DFT results

formula  space group  theory  remark  fraction of the Fermi surface area on open sheets [%]  contribution of closed hole sheets to the total Fermi surface area [%]
Sn4Ni3  No. 12  r2SCAN  not checked against measurements  90  10